With r2SCAN, we obtain for an AgCl(11-20) slab in R3m, No. 160 (10.4 Å slab) (remark: doubtful: the cells may differ in a second way, such as a distortion that only some of them made, so their differences needn't come from the stated change) a surface energy σ of 0.11 J m⁻². Calculations on the (111) surface of Ni3Sb in Pm-3m (8.5 Å film) with PBEsol yield a work function φ of 4.65 eV. With PBEsol, we obtain for the point defect As_Te in CsRbHgTe in F-43m, No. 216 (site fraction 1/8) (remark: doubtful: differences from other cells or methods may come from unequal k-meshes, smearings or other settings) a maximum site-projected spin moment of 0.732 Bohr magnetons. Calculations on the neutral point defect B_i in Y3PdIn2Al3 in P31m, No. 157 (cell size N_atoms = 27) with r2SCAN yield a N(E) within ~0.4 eV of EF of 0.345 states/eV per atom. With HSE06, we obtain for As substituting for Te in K2Pd3Te4 in Fmmm (1 in 16) a calculated largest Eg near the Fermi energy of 0.654 eV and a calculated electronic gap between occupied and empty levels of 0.000 eV. With r2SCAN, we obtain for Fe13In3 in Amm2, No. 38 a net magnetic moment μ of 2.17 μB per atom. Calculations on a (100) film of Ni5Ge (about 11 Å thick, with Pd for the outermost Ni) with HSE06 yield a calculated Eg of 0.00 eV. With TASK, we obtain for a Sc4ZnC2Bi(11-20) slab in P-6m2, No. 187 (8.4 Å slab) a work function φ of 2.09 eV. Calculations on Pt3GeBi5 in P31m, No. 157 with PET-OMAD-S (machine-learned potential) yield a B0 of 64 GPa. With rVV10, we obtain for PtTe in R-3m, No. 166 a N(E) within ~0.4 eV of EF of 0.487 states/eV per atom. With r2SCAN+rVV10, we obtain for the (111) surface of Sc6Ga2N in Fm-3m (20.1 Å film) a surface energy σ of 1.52 J m⁻². With PBEsol, we obtain for a HfTi3As2P2(11-20) slab in P3m1, No. 156 (8.9 Å slab) a surface energy σ of 1.91 J m⁻².